Computed values

r²SCAN predicts that the Σ7 (21-30)[0001] symmetric tilt grain boundary in hcp Ru (pulled along its normal at 0 K with the lateral lattice held, 54-site bicrystal 4.3 Å across at its narrowest with boundaries 12 Å apart, 450 eV cutoff, strain counted from the clean bicrystal's length) has a length of the Ru–Ru bond that lengthens most under the load, at the highest stress of 4.22 Å, a radius of the largest void, to the nearest nucleus, at the highest stress of 2.5 Å and a largest in-plane relative displacement of adjacent atoms at the maximum stress of 0.4 Å.